Calculated properties

Compound & Symmetry & Method & Debye temperature from elastic wave velocities [K] \\
\hline
hexagonal LaZr3 & No. 187 & PBEsol & 215.8 \\